* As2Fr2S6Sn [No. 164]: r2SCAN+rVV10 density of states effective mass for electrons 0.61 m₀, effective density of states for electrons at T = 300 K 1.2e+19 cm^-3, CB1–CB2 separation 1.49 eV, hole effective mass m_p* 0.92 m₀, hole DOS effective mass 1.6 m₀, effective density of states in the valence band at 300 K 4.9e+19 cm^-3